Computed values

formula	space group	method	result
Hf2ZrMoN4	P2/m	PBEsol	crystallographic density Dx 11.22 g/cm³; mean nearest-neighbour (NN) spacing 2.212 Å; lattice parameter a 5.444 Å; unit-cell parameter b 3.170 Å; c-axis length 5.469 Å; lattice angle β of the conventional cell 109.8 °
LiCaSb	P4/nmm	PBEsol	elastic stiffness constant C13 25.79 GPa; elastic stiffness constant C33 51.75 GPa; elastic stiffness constant C44 30.94 GPa; νH 0.209; longitudinal wave velocity of the polycrystalline aggregate 4.482 km/s; vt (polycrystal) 2.719 km/s